Simulation summary

## Li4ScAl3 (space group Im-3m, #229)
r²SCAN results
atomic volume: 16.7 Å³/atom

## Y2RhAl (space group Fm-3m)
PBEsol results
magnetic moment: 0.00 μ_B/atom

## CsLiPb2Te3 (space group R3m, #160)
r²SCAN results
formation energy from the elements: -0.81 eV per atom

## TmCuO3 (space group R3c, #161)
derived from VASP (r2SCAN) and from harmonic phonons (PBEsol) results
PBEsol harmonic phonon heat capacity per unit volume at 298 K: 3.13 MJ/(m³·K)

## Se5S (space group P2/c, #13)
rev-vdW-DF2 results
atomic volume: 24.7 Å³/atom

## CsF3 (space group Pa-3)
r2SCAN with independent particles and HSE06's gap, where absorption reaches 1 per μm results
E(α = 1 μm⁻¹): 4.58 eV

## KCu2Se2 (space group C2/m, #12)
r2SCAN+rVV10 results
crystal density: 4.56 g/cc
cohesive energy per atom: 3.49 eV per atom
DOS at the Fermi level: 0.407 per eV per atom

## NdPtAsO (space group P4/nmm, #129)
r2SCAN+rVV10 results
formation energy from the elements: -1.97 eV per atom